DFT results

When EuNdCo17 (space group R3m) is calculated with PBE+U, the lattice constant a is 8.376 Å and the lattice constant c is 12.17 Å.
When Ca2LaVO6 (space group P21/c) is calculated with PBE+U, the lattice constant a is 5.572 Å, the lattice constant b is 5.936 Å, the lattice constant c is 9.857 Å and the β of the conventional cell is 124.3 °.